| Formula | Symmetry | Method | 5d-projected electron count per La site in the occupied bands | Occupied La 5d band centre relative to EF [eV] | 4f-projected electron count per La site in the occupied bands | Occupied La 4f band centre relative to EF [eV] | 5d-projected electron count per Ir site in the occupied bands | Occupied Ir 5d band centre relative to EF [eV] |
|---|---|---|---|---|---|---|---|---|
| LaIr | Cmcm | r2SCAN meta-GGA | 2.1 | -2.27 | 0.2 | -1.50 | 8.1 | -2.02 |